Within HSE06, a single oxygen vacancy with an added NH unit near the amorphous SiO2/amorphous InGaZnO4 heterointerface (6.4 Å into the amorphous InGaZnO4 from interface 1) (remark: one site in one model; a nearby site is lower; a lower state of another sort isn't counted; a lower structure may be missing; the passivant doesn't stay bonded at the defect; includes a wider rearrangement of the stack; an unsure charge correction; not checked against measurements) is found to have a binding energy relative to an isolated NH radical (positive if bound) with the Fermi level at the valence band maximum of amorphous InGaZnO4 of 9.51 eV and a binding energy relative to an isolated NH radical (positive if bound) with the Fermi level at midgap of amorphous InGaZnO4 of 4.26 eV.
Within r2SCAN, an O vacancy with added NH near the interface of orthorhombic Hf0.5Zr0.5O2(100) on amorphous SiO2 (0.3 Å into the orthorhombic Hf0.5Zr0.5O2 from interface 1) (remark: one site in one model; not checked against measurements) is found to have an E_bind (>0 = bound) relative to free NH•, charge +1 before and after of 4.51 eV, an E_bind (>0 = bound) relative to free NH•, charge 0 before and after of 6.36 eV, an E_bind (>0 = bound) relative to free NH•, charge -1 before and after of 5.94 eV, a binding energy (positive if bound) relative to a free NH radical (Fermi level at mid-gap of orthorhombic Hf0.5Zr0.5O2) of 4.73 eV and a binding energy (positive if bound) relative to a free NH radical (Fermi level at the CBM of orthorhombic Hf0.5Zr0.5O2) of 5.90 eV.
a single oxygen vacancy with an added NH unit near the amorphous HfO2/amorphous SiO2 heterointerface (1.2 Å into the amorphous HfO2 from interface 1) was studied in HISS (remark: one site in one model; a nearby site is lower; a lower state of another sort isn't counted; a lower structure may be missing; not checked against measurements), where its binding energy relative to an isolated NH radical (positive if bound) with the Fermi level at midgap of amorphous HfO2 equals 4.61 eV.